With PET-OMat-S (machine-learned potential), we obtain for C₆Ta₅Zr (P3̄m1) an elastic constant C44 of 215.0 GPa and a Poisson's ratio (Hill average) of 0.241.